{"formula": "a-HfO2 with a surface OH coverage of 6.7 per nm²", "case": "tris(cyclopentadienyl)lanthanum adsorbed on a full inhibitor layer of butanethiol (bound by BuSH + OH* → C4H9S* + H2O; 3.3 per nm²), 1.19 nm² cell", "xc": "transition-state theory on optB88-vdW//r2SCAN+rVV10", "remark": "not checked against measurements; one patch of a glass that a learned potential made; with estimated vibrations", "Arrhenius activation energy of molecular desorption (250 °C) [eV]": 1.36, "log10 of the rate constant of molecular desorption in s⁻¹ (150 °C)": 2.9, "log10 of the rate constant of molecular desorption in s⁻¹ (250 °C)": 6.0, "log10 of the rate constant of molecular desorption in s⁻¹ (350 °C)": 8.1}
{"formula": "bare Ru(0001)", "case": "reaction [C3H3N2]* + HfCl4 → Cl* + [C3H3N2]HfCl3* at a full inhibitor layer of imidazole (bound by imidazole → C3H3N2* + ½ H2; 4.4 per nm²), 1.57 nm² cell", "xc": "optB88-vdW//r2SCAN+rVV10", "remark": "not checked against measurements", "reaction energy (from the separated reactants to the adsorbed products) [eV]": -1.85}
{"formula": "bare TiN(100) surface", "case": "reaction Ru(tmm)(CO)3 → Ru(tmm)(CO)2* + CO* (Ru(tmm)(CO)3 = tricarbonyl(trimethylenemethane)ruthenium) at a full inhibitor layer of pinacolborane (bound by HBpin → HBpin*; 2.2 per nm²), less one molecule per cell,, 1.78 nm² cell", "xc": "r2SCAN+rVV10", "remark": "not checked against measurements; its electronic state is in doubt; the inhibitors move aside, over an unknown barrier", "reaction energy (from the separated reactants to the adsorbed products) [eV]": -1.60}
{"formula": "disordered RuO2 layer on Ru(0001), with 3.8 OH per nm² (a model of ruthenium's native oxide)", "case": "reaction Ru(chd)(CO)3 → RuC9H8O3* (in which its C bonds to the surface's O; Ru(chd)(CO)3 = tricarbonyl(1,3-cyclohexadiene)ruthenium), 1.57 nm² cell", "xc": "RPBE//r2SCAN+rVV10", "remark": "r2SCAN+rVV10 missed its lab check on barriers; its electronic state is in doubt; one patch of a glass that a learned potential made", "transition-state energy (relative to the separated reactants) [eV]": 1.06}
{"formula": "clean Pt(111)", "case": "HfCl4 adsorbed on a full inhibitor layer of butanal (bound by butanal → C4H7O* + ½ H2; 5.4 per nm²), 1.67 nm² cell", "xc": "rev-vdW-DF2//r2SCAN+rVV10", "remark": "not checked against measurements; the adsorbed precursor has a lower state, perhaps behind a barrier; the reference layer relaxed to a lower form", "molecular adsorption energy (negative if bound) [eV]": -0.33}
{"formula": "amorphous Si3N4 with 4.3 NH2 and 4.3 NH per 100 Å² of surface", "case": "reaction N-H* + HfCl4 → N-HfCl3* + HCl at a full inhibitor layer of pinacolborane (bound by HBpin + H* → BC6H12O2* + H2; 1.7 per nm²), less one molecule per cell,, 1.16 nm² cell, gas at 10 Pa", "xc": "transition-state theory on HSE06-D3(BJ)//r2SCAN+rVV10", "remark": "not checked against measurements; its edge-sharing tetrahedra may be unusually reactive; one patch of a glass that a learned potential made; the slab has a lower form; with estimated vibrations", "log10 of the net rate per site in s⁻¹, ignoring competing reactions (150 °C)": 1.5, "log10 of the net rate per site in s⁻¹, ignoring competing reactions (250 °C)": 3.9, "log10 of the net rate per site in s⁻¹, ignoring competing reactions (350 °C)": 4.1}
{"formula": "Si(100)-(2×1), with one NH2 and one H on each dimer, and every NH2 on the same side of the row", "case": "reaction N-H* + HfCl4 → N-HfCl3* + HCl, 1.18 nm² cell", "xc": "ωB97M-V//r2SCAN+rVV10", "remark": "not checked against measurements; the adsorbed by-product has given its proton to another atom", "reaction energy (from the separated reactants to the adsorbed products) [eV]": -0.73, "desorption energy of the gaseous product [eV]": 1.10}
{"formula": "Mo(110), with half a layer of O in threefold hollows (2×1)", "case": "reaction Ru(EtCp)2 → Ru(EtCp)* + EtCp* (Ru(EtCp)2 = bis(ethylcyclopentadienyl)ruthenium), 1.12 nm² cell", "xc": "RPBE//r2SCAN+rVV10", "remark": "not checked against measurements", "reaction energy (from the separated reactants to the adsorbed products, with the surface annealed) [eV]": 2.35}